First-principles data

formula; system; method; remark; quadrupole coupling eQVzz/h of ¹⁷O [MHz]; net spin on the atom (in its Voronoi cell) [electrons]
α-Al₂O₃; Ge dopant on an Al site neighboring a Zr dopant on an Al site, charge +1, spin 1/2, about C3 symmetry, nucleus: O with 1 Ge at 1.82 Å and 3 Al at 1.88 to 2.06 Å, 1.82 Å from the atom with the most spin, mean of 3 alike; r2SCAN on HSE06 geometries; this charge is never the stable one; -3.95; 0.051